First-principles data

formula; space group; case; method; remark; enthalpy of formation [eV per atom]
RaTiF6; R-3m; -; r2SCAN; -; -3.97
CdZnSSe; P2/m; -; SOGGA11; -; -0.47
MgIn; C2/m; -; HSE06; doubtful: it includes the strain energy of another functional's geometry; -0.10
Na2VS2F; C2/m; -; PBEsol; -; -1.61
Sr2LaMn2O7; I4mm; ferromagnetic order; SOGGA11; doubtful: it includes the strain energy of another functional's geometry; -2.08
LuNiZn4; F-43m; -; rMS-RPBEl; -; -0.19
Zr2WTi2C5; R3m; -; r2SCAN; -; -0.81
Sc2Co2Al; Immm; -; PET-OMat-S (machine-learned potential); -; -0.48